Calculations on Cs4CaCdSe4 [#82] with HSE06 yield a theoretical least direct gap of 3.14 eV.